Simulation summary

According to PBE, In$_2$GaAlP$_2$As$_2$ (#6) ((010) biaxial strain, ε = +3.6%) has a maximum first-shell As–neighbour separation r$_{max}$ of 2.738 angstrom and a lattice strain Δd/d$_0$ of the (010) planes of -1.886 %.
According to rVV10, VSnAs$_2$Cl$_2$ (#10) (2 GPa) has a maximum first-shell As–neighbour separation r$_{max}$ of 2.517 angstrom and a (V − V$_0$)/V$_0$ of -3.889 %.
At the PBE level, TaNbAsP (Imm2) (-3% biaxial strain in the (001) plane) shows a maximum first-shell As–neighbour separation r$_{max}$ of 2.615 angstrom and a lattice strain Δd/d$_0$ of the (001) planes of 3.189 %.
At the r²SCAN level, TaNb$_2$AsO$_{10}$ (#6) (uniaxial strain ∥ [010]: -2%) shows a maximum first-shell As–neighbour separation r$_{max}$ of 1.942 angstrom and a mean strain normal to the load axis of 0.589 %.
According to r²SCAN, In5P3As2 (Cm) (-1.5% uniaxial strain along [001]) has a maximum first-shell As–neighbour separation r$_{max}$ of 2.630 angstrom and a mean strain normal to the load axis of 0.350 %.
According to r²SCAN, As$_3$N$_5$ (#44) ((100) biaxial strain, ε = +2.4%) has a maximum first-shell As–neighbour separation r$_{max}$ of 1.888 angstrom and a lattice strain Δd/d$_0$ of the (100) planes of -0.151 %.
At the r2SCAN+D3(BJ) level, AlB3As4 (Imm2) (at 1.5 GPa) shows a maximum first-shell As–neighbour separation r$_{max}$ of 2.135 angstrom and a (V − V$_0$)/V$_0$ of -1.466 %.
According to rVV10, Al2B2N3As (Pmm2) (at 2 GPa) has a maximum first-shell As–neighbour separation r$_{max}$ of 2.012 angstrom and a (V − V$_0$)/V$_0$ of -6.283 %.
According to PBE, Cu3AsP2Cl2 (Fmm2) (at 3 GPa) has a maximum first-shell As–neighbour separation r$_{max}$ of 2.290 angstrom and a (V − V$_0$)/V$_0$ of -5.641 %.
According to PBE+D3(BJ), VAsCl (#38) ((100) biaxial strain, ε = -4.5%) has a maximum first-shell As–neighbour separation r$_{max}$ of 2.573 angstrom and a lattice strain Δd/d$_0$ of the (100) planes of 2.147 %.
At the PBE level, RuAs$_4$ (#14) ((100) biaxial strain, ε = +1%) shows a maximum first-shell As–neighbour separation r$_{max}$ of 2.616 angstrom and a lattice strain Δd/d$_0$ of the (100) planes of -0.857 %.
At the PBE+D3(BJ) level, AlB$_5$As$_6$ (#38) (0.5 GPa) shows a maximum first-shell As–neighbour separation r$_{max}$ of 2.035 angstrom and a (V − V$_0$)/V$_0$ of -1.895 %.
According to PBE, In$_5$AlP$_2$As$_4$ (#6) ((001) biaxial strain, ε = -1.6%) has a maximum first-shell As–neighbour separation r$_{max}$ of 2.663 angstrom and a lattice strain Δd/d$_0$ of the (001) planes of 0.811 %.
According to PBE, ordered NbAs$_{0.5}$P$_{0.5}$ (#44) (uniaxial strain ∥ [001]: +2%) has a maximum first-shell As–neighbour separation r$_{max}$ of 2.661 angstrom and a mean strain normal to the load axis of -0.517 %.
At the PBEsol level, Ga$_3$AsSb$_2$ (#44) ((001) biaxial strain, ε = +1.6%) shows a maximum first-shell As–neighbour separation r$_{max}$ of 2.531 angstrom and a lattice strain Δd/d$_0$ of the (001) planes of -1.573 %.
According to PBE, K$_4$Na$_4$SiGe$_3$As$_8$ (#5) ((001) biaxial strain, ε = -1.2%) has a maximum first-shell As–neighbour separation r$_{max}$ of 2.497 angstrom and a lattice strain Δd/d$_0$ of the (001) planes of 1.251 %.